- Au5 In4 Ni1 [P-1], Ag(In) defect (next to 4 Au and 2 Ni), 1 out of 12: HSE06 (remark: doubtful) substitution energy 0.93 eV
- Hf6CN5 [P2/m], neutral C-on-N antisite (site 3 of 3), 24-atom cell, from the pure elements: HSE06 (remark: doubtful: it includes the strain energy of another functional's geometry) formation energy 1.01 eV